Computed values

| Crystal | Space group | Case | Theory | Remark | Result |
|---|---|---|---|---|---|
| gallium nitride (GaN) | P6₃mc | I2 stacking fault on (0001), εxx = εyy = +2%, with x and y in the plane | PBEsol on r2SCAN geometries | not checked against measurements | planar fault energy 51.5 mJ/m² |
| the intrinsic stacking fault on (111) in a random zinc-blende CdTe0.667Se0.333 alloy | - | without segregation | r²SCAN | this method missed its lab check | planar fault energy 6.3 mJ/m² |
| boron phosphide (BP) | F4̄3m | intrinsic stacking fault (ISF) on (111) | r²SCAN | - | planar fault energy 75.8 mJ/m²; unrelaxed fault energy 89.4 mJ/m² |
| indium phosphide (InP) | F4̄3m | coherent twin interface on the (111) plane, twinned by rotation, not reflection, normal strain −3%, stress held constant and its work counted | PBEsol on r2SCAN geometries | not checked against measurements | planar fault energy 12.4 mJ/m² |
| rhodium (Rh) | Fm3̄m | coherent twin interface on the (111) plane, normal strain of −3% across the plane (negative = compressive), σ⊥ held at the resulting value and its work included | LDA on r2SCAN geometries | not checked against measurements | planar fault energy 108 mJ/m² |
| InSb | F-43m | coherent twin boundary on (111), a rotation twin | PBEsol on r2SCAN geometries | not checked against measurements | planar fault energy 17.0 mJ/m² |
| Ru | Fm-3m | coherent twin boundary on (111), under 3% compressive strain along the plane's normal, counting the work against that constant stress | LDA on r2SCAN geometries | not checked against measurements | planar fault energy -345 mJ/m² |
| silicon carbide (SiC) | F4̄3m | antiphase domain boundary on (110), offset in-plane from the ideal structure, free-hole density nh = 10×10²⁰/cm³ | LDA on r2SCAN geometries | not checked against measurements | planar fault energy 1800 mJ/m² |
| zinc telluride (ZnTe) | F4̄3m | intrinsic stacking fault (ISF) on (111), εxx = εyy = +2%, with x and y in the plane | PBEsol on r2SCAN geometries | not checked against measurements | planar fault energy 29.2 mJ/m² |
| ZnSe | F-43m | intrinsic stacking fault on (111), under 2% compressive biaxial strain in the plane | LDA on r2SCAN geometries | not checked against measurements | planar fault energy 14.9 mJ/m² |
| tantalum (Ta) | Im3̄m | coherent twin interface on the (112) plane, at +2% equibiaxial in-plane strain, after lateral sliding from ideal registry | PBEsol on r2SCAN geometries | not checked against measurements | planar fault energy 258 mJ/m² |
| niobium carbide (NbC) | Fm3̄m | coherent twin on (111) whose composition plane is a cation layer | r²SCAN | not checked against measurements | planar fault energy 191 mJ/m² |